We ran PBEsol on a boron-on-aluminum substitution (site 1 of 2) in Al₃Ga₂In₂Sb₇ (Imm2, No. 44) (1 out of 6) and found that its substitution energy E_sub is 1.79 eV.
We ran HSE06 on RuTiP (P6̄2m, No. 189) (remark: doubtful: it includes the strain energy of another functional's geometry) and found that its formation energy from the elements is -1.22 eV per atom.
When the (100) CoIr₈ surface (I4/mmm, No. 139) (8.0 Å slab) is calculated with HSE06, the net magnetic moment μ is 0.26 μB/atom.
We ran r²SCAN+D3(BJ) on Ga₅InTeS₅ (Cm, No. 8) and found that its volume is 24.0 Å^3/atom.
When the (001) surface of NaRhF6 (Fm-3m) (4.2 Å film) is calculated with r2SCAN, the mean distance to the closest neighbouring atom is 1.907 Å, the film thickness (nucleus to nucleus) is 3.643 Å and the minimum interatomic distance is 1.821 Å.
We ran HSE12 on a (001) film of Nb (about 14 Å thick) and found that its computed E_gap is 0.00 eV.
When Zn₁₀Co₂Y (C2/m, No. 12) is calculated with r2SCAN, the density of states N(E) averaged over approximately EF ± 0.4 eV is 0.365 states/eV per atom, the spin polarisation near the Fermi level is -1.35 % and the largest local magnetic moment (spin contribution) is 1.558 μ_B.
When a neutral tellurium-on-arsenic antisite defect (site 1 of 2) in Y₆As₃TeS₂ (C2/m, No. 12) (36-atom host supercell) is calculated with HSE06, the density of states N(E) averaged over approximately EF ± 0.4 eV is 0.298 states/eV per atom.
We ran PBEsol on a beryllium-on-copper substitution in L12 Cu₃Au (1 out of 24) and found that its substitution energy E_sub is -0.03 eV.
We ran PBEsol on the (001) Y₂MgTe₄ surface (C2/m, No. 12) (13.1 Å slab) and found that its electron work function is 4.61 eV.
We ran HSE06 on Al substituting for Ga in La2Ga2Sn (P4/mbm) (1 in 12) and found that its density of states N(E) averaged over approximately EF ± 0.4 eV is 0.419 states/eV per atom.
When the neutral molybdenum vacancy in MoV (Fd3̄m, No. 227) (32-atom host supercell) is calculated with r2SCAN, the density of states N(E) averaged over approximately EF ± 0.4 eV is 0.973 states/eV per atom.
We ran r2SCAN on a rhenium-on-silicon substitution in wurtzite-derived beryllium silicon nitride (1 out of 8) and found that its cell spin magnetic moment is 1 μ_B.
When Zn₅Pd₆Hf (Cmmm, No. 65) is calculated with r2SCAN, the density of states N(E) averaged over approximately EF ± 0.4 eV is 0.316 states/eV per atom.
We ran SOGGA11 on O substituting for C (site 2 of 2) in Ta4AlC3 (P63/mmc) (16.7% O) (remark: doubtful: the cells may differ in a second way, such as a distortion that only some of them made, so their differences needn't come from the stated change) and found that its density of states N(E) averaged over approximately EF ± 0.4 eV is 0.373 states/eV per atom.
When the (112̄0) AuSrAs surface (P6₃/mmc, No. 194) (8.9 Å slab) is calculated with TM, the VBM depth below vacuum is 3.73 eV.
When the (100) surface of In2AlAs2Sb (I-4m2) (8.6 Å film) is calculated with r²SCAN+SOC, the computed E_gap is 0.98 eV.
When MoYN₃ (C2/c, No. 15) is calculated with HSE06, the computed largest eigenvalue gap in the neighborhood of the Fermi level is 3.012 eV and the computed HOMO-LUMO energy gap ΔEHL is 3.012 eV.
When a neutral Ba vacancy (site 1 of 2) in Ba2RuAlO6 (R-3m) (40-atom cell, from the pure elements) is calculated with SOGGA (remark: not the ground state; doubtful: it includes the strain energy of another functional's geometry), the E_f is 7.23 eV.
When the neutral molybdenum vacancy (site 3 of 4) in Mo₄SSe₆Te (Pm, No. 6) (24-atom host supercell) is calculated with rVV10 (remark: doubtful: the cell, or its vacuum, may be too small for this result), the computed HOMO-LUMO energy gap ΔEHL is 0.000 eV.
When IrRuSr₈O₁₂ (R3̄, No. 148) is calculated with PBEsol, the formation energy from the elements is -2.40 eV per atom.
When the (101) tetragonal scheelite bismuth orthovanadate surface (14.0 Å slab) is calculated with r²SCAN+D3(BJ)-ATM, the surface energy per unit area is 0.57 J/m^2.
We ran HSE06 on a gold-on-platinum substitution (next to 3 Pt and 9 Rh) in Pt₅Rh₇ (C2/m, No. 12) (6.67% Au doping) and found that its density of states N(E) averaged over approximately EF ± 0.4 eV is 1.068 states/eV per atom.
We ran PBEsol on the (110) InRh₂Nb₂Sb surface (I4̄2d, No. 122) (8.7 Å slab) and found that its surface energy per unit area is 2.06 J/m^2.
We ran HSE06 on silver(III) fluoride (Im3̄, No. 204) and found that its density of states N(E) averaged over approximately EF ± 0.4 eV is 0.199 states/eV per atom.
When PdCsBr₃ (C2/c, No. 15) is calculated with HSE06 (remark: doubtful: it includes the strain energy of another functional's geometry), the formation energy from the elements is -1.17 eV per atom.
We ran PBEsol on PtNa₂S₂ (Immm, No. 71) and found that its reciprocal of the direction-averaged inverse hole effective mass is 1.087 m_0.
When a cobalt-on-iron substitution (next to 4 Fe and 8 Ni) in Ni₄Fe₅ (I4/mmm, No. 139) (1 out of 15) is calculated with PBEsol, the substitution energy E_sub is -0.14 eV.
We ran HISS on an aluminum-on-boron substitution in Ag₂BaBSe₄ (I4̄2m, No. 121) (1 out of 4) and found that its density of states N(E) averaged over approximately EF ± 0.4 eV is 0.282 states/eV per atom.
When neutral interstitial nitrogen in Al₅Ag₂ (I4/mmm, No. 139) (35-atom host supercell) is calculated with r2SCAN, the density of states N(E) averaged over approximately EF ± 0.4 eV is 0.327 states/eV per atom.
When ZrScMg (I4mm, No. 107) is calculated with PBEsol, the volume is 22.6 Å^3/atom.
We ran BEEF-vdW on a tin-on-selenium substitution in 2Ha-tantalum(IV) selenide (1 out of 16) and found that its density of states N(E) averaged over approximately EF ± 0.4 eV is 0.644 states/eV per atom.